DFT results

Calculations on subsurface interstitial Cl under the Si-terminated C54-TiSi2(111) surface (axes a < b < c, 1.5 Cl atoms/nm², most stable site 2.15 to 4.3 Å deep) with rev-vdW-DF2 (remark: the clean surface is partly reconstructed; metastable, as a structure with a displaced host atom lies over 1 eV lower) yield a vertical position of Cl above the clean surface's outermost atoms of -2.96 Å, a nearest-neighbor Cl–Si distance of 2.32 Å, a nearest-neighbor Cl–Ti distance of 2.39 Å and a Cl Bader charge of -0.96 e.
With rev-vdW-DF2, we obtain for Cl_Mo in Mo(111) (site depth 0.7 Å) (off-site relaxation of Cl) a vertical position of Cl above the clean surface's outermost atoms of 1.06 Å, a Δr(Cl) relative to the lattice site of 1.79 Å, a nearest-neighbor Cl–Mo distance of 2.63 Å, a Cl Bader charge of -0.67 e and a greatest distance moved by a host atom of 0.23 Å.
With rev-vdW-DF2, we obtain for Cl_Ta in Ta(110) (site depth 4.6 Å) (off-site relaxation of Cl) a vertical position of Cl above the clean surface's outermost atoms of -5.16 Å, a Δr(Cl) relative to the lattice site of 0.82 Å, a nearest-neighbor Cl–Ta distance of 2.53 Å, a Cl Bader charge of -0.90 e and a greatest distance moved by a host atom of 0.09 Å.
With rev-vdW-DF2, we obtain for the Cl in-diffusion saddle point for the Al termination of RuAl(100) (1.4 Cl/nm², most stable subsurface site at depth ≤ 2.15 Å ↔ most stable site at depth 2.15–4.3 Å) (remark: the saddle leads to a state with a displaced host atom) a vertical position of Cl above the clean surface's outermost atoms of -2.80 Å, a nearest-neighbor Cl–Ru distance of 2.20 Å, a nearest-neighbor Cl–Al distance of 2.20 Å and a Cl Bader charge of -0.83 e.
Calculations on stepped Ru(10-15) with one Ru atom at a depth of 2.3 Å replaced by Cl with rev-vdW-DF2 (remark: metastable, as the impurity lies over 1 eV lower away from the site) yield a vertical position of Cl above the clean surface's outermost atoms of -2.83 Å, a Δr(Cl) relative to the lattice site of 0.57 Å, a nearest-neighbor Cl–Ru distance of 2.29 Å, a Cl Bader charge of -0.41 e and a greatest distance moved by a host atom of 0.15 Å.
With rev-vdW-DF2, we obtain for substitutional Cl at a site 2.2 Å below the Rh(111) surface a vertical position of Cl above the clean surface's outermost atoms of -1.48 Å, a Δr(Cl) relative to the lattice site of 0.68 Å, a nearest-neighbor Cl–Rh distance of 2.30 Å, a Cl Bader charge of -0.28 e and a greatest distance moved by a host atom of 0.17 Å.
Calculations on subsurface interstitial Cl under the Cu(111) surface (2.0 Cl atoms/nm², most stable site 2.15 to 4.3 Å deep) with rev-vdW-DF2 (remark: a whole plane shifted sideways, so it may depend on the slab's size; metastable, as a structure with a displaced host atom lies lower) yield a vertical position of Cl above the clean surface's outermost atoms of -2.10 Å, a nearest-neighbor Cl–Cu distance of 2.30 Å and a Cl Bader charge of -0.53 e.
Calculations on Cl/IrAl(110) (Al–Ir-terminated surface) (most favorable site, 2.0 Cl atoms nm⁻²) with rev-vdW-DF2 yield a vertical position of Cl above the clean surface's outermost atoms of 1.87 Å, a nearest-neighbor Cl–Ir distance of 2.50 Å, a nearest-neighbor Cl–Al distance of 2.58 Å and a Cl Bader charge of -0.65 e.
Calculations on RuSi(110) (CsCl prototype, Ru/Si termination) with Cl on one Si site 4.2 Å deep with rev-vdW-DF2 yield a vertical position of Cl above the clean surface's outermost atoms of -4.13 Å, a Δr(Cl) relative to the lattice site of 0.08 Å, a nearest-neighbor Cl–Ru distance of 2.46 Å, a nearest-neighbor Cl–Si distance of 2.96 Å, a Cl Bader charge of -0.43 e and a greatest distance moved by a host atom of 0.08 Å.
With rev-vdW-DF2, we obtain for Cl in place of one Si atom 3.8 Å below the Co/Si-terminated CoSi2(110) surface a vertical position of Cl above the clean surface's outermost atoms of -3.77 Å, a Δr(Cl) relative to the lattice site of 0.11 Å, a nearest-neighbor Cl–Co distance of 2.28 Å, a nearest-neighbor Cl–Si distance of 2.73 Å, a Cl Bader charge of -0.49 e and a greatest distance moved by a host atom of 0.18 Å.